First-principles data

La4In2O9 in C2/m
functional: r2SCAN
volume: 15.4 Å³ per atom

La2NiAs2 in P63/mmc
functional: r2SCAN
volume: 24.1 Å³ per atom

Rb3PSe4 in I-43m
functional: r2SCAN+rVV10
density: 3.73 g/cm³
energy above competing phases: 54 meV/atom
cohesive energy: 3.11 eV/atom

Na2BiSb in P212121
functional: r2SCAN+rVV10
bulk modulus: 20 GPa